Calculations on Si at the Σ3 symmetric tilt boundary with (112) boundary plane and [1$\bar{1}$0] tilt axis in fcc Ir (solute concentration at the boundary of 1 atom/0.72 nm²) with r2SCAN (remark: not checked against measurements) yield an energy change on moving the solute from a substitutional site in bulk Ir to the free-surface site where cleavage leaves it of -1.04 eV.